Calculated properties

CrPd3Au [C2/c]
functional: PBEsol
remark: not the ground state
shortest distance between two atoms: 2.723 Å

tetragonal titanium palladium silicide (Ti2PdSi2) [P4/mbm]
functional: PET-OMAD-S (machine-learned potential)
bulk modulus: 154 GPa

orthorhombic rhodium indium sulfide (RhIn2S4) [Imma], N on the S site (next to 3 In and 1 Rh), 1 in every 16 substituted
functional: HSE06
substitution energy: 1.78 eV

orthorhombic cesium gallium bromide (CsGaBr4) [Pnma], (100) surface, film thickness 12.2 Å
functional: PBEsol+SOC
surface energy: 0.06 J/m2